Simulation summary

## trigonal SnNbS3Se (P3m1, No. 156), substitutional N impurity at the S site (N_S) (site 6 of 6), 1-in-18 replacement
r2SCAN-L results
density of states within about 0.4 eV of the Fermi level: 0.351 states/eV per atom

## YPd4Zn8 (C2/m), Cd substituting for Zn (12-fold site), 1 in 16
HSE06 results
density of states within about 0.4 eV of the Fermi level: 0.370 states/eV per atom